N6 Ta5 in #193, Ag in dilute solid solution; r2SCAN meta-GGA; enthalpy of solution of Ag 1.87 eV; solution energy of Ag at the solubility limit 1.87 eV; V(cell with one Ag solute) − V(pristine cell) 4.1 Å3